Calculated properties

The etch step *OH + *OH → *O + H2O(g) (H2O forming from OH and a neighbouring OH; once the site has reacted with 2 HF) on bare m-ZrO2(-111) surface (1.33 nm² supercell) was studied in r2SCAN+rVV10, where its Bader charge on the reacting H atom in the transition state equals 0.63 e. Within r2SCAN+rVV10, the reaction O-H* + Mn(iPr-amd)2 → O-Mn(iPr-amd)* + HiPr-amd (first ligand exchange; iPr-amd = N,N'-diisopropylacetamidinato) on OH-terminated α-Al2O3(0001) with a bridging-OH coverage of 15.3 per nm² (1.37 nm² supercell) (remark: crowded by its periodic images) is found to have a Bader charge on the reacting H atom in the transition state of 0.54 e and a Bader charge on the reacting Mn atom in the transition state of 1.47 e. Within r2SCAN+rVV10, the etch step (*C)3CH + CF3(g) → (*C)3C• + CHF3(g) (CF3• taking H) on H-passivated diamond(111), one H on each top C atom (cell area 0.88 nm²) (remark: charges from the smooth valence density) is found to have a Bader charge on the reacting H in the TS of 0.14 e. Within r2SCAN+rVV10, the reaction O-H* + TiCp(OMe)3 → O-Ti(C5H5)(OMe)2* + MeOH (first ligand exchange) on hydroxylated (001) surface of anatase TiO2, bearing 4.7 terminal OH groups per square nanometre (1.28 nm² supercell) is found to have a Bader charge on the reacting H atom in the transition state of 0.65 e and a Bader charge on the reacting Ti atom in the transition state of 2.15 e.